Computed values

## clean (111) surface of copper, surface Cu atom (bonded to 9 Cu, and to Cl of the adsorbate; level with the adsorbate-free surface's top heavy atom; one of 3 alike) beside reacted SiCl2 (split into ClSi (on Cu) and Cl (on Cu)), coverage 1.14 per nm²
RPBE ΔSCF on r²SCAN+rVV10 geometries results
remark: its lab check passed, but had no case like this; other products may be lower
Cu 2p3/2 BE (vs. EF, one-point calibration to experiment): 932.57 eV
Cu 2p3/2 chemical shift referenced to the substrate's own Cu 2p3/2 line: -0.24 eV